{"formula": "V₅Al₃(1 0 0) surface", "sg": "I4/mmm", "case": "7.3 Å thick", "xc": "DFT-PBEsol", "surface formation energy [J m-2]": 2.16}
{"formula": "Y5Ge3", "sg": "P63/mcm", "case": "K substituting for Y (8-fold site), 1 in 20", "xc": "MACE-MPA-0 (machine-learned potential)", "substitutional energy [eV]": 2.22}